Computed values

crystal	case	theory	remark	r(Cu-H) [angstrom]	Cu-Cu bond length (min) [angstrom]	max. Cu-Cu bond distance [angstrom]	Cu–B bond length to the adsorbate [angstrom]
bare Cu(111)	surface Cu atom (bonded to H and 9 Cu, and to B of the adsorbate; 0.1 Å above the adsorbate-free surface's top heavy atom) beside the adsorbed product of the step B2H6 → H* + B2H5* (B2H6 dissociates at its B-H bond), coverage 1.14 per nm²	r2SCAN+rVV10	the product may have lower forms	1.84	2.52	2.58	2.12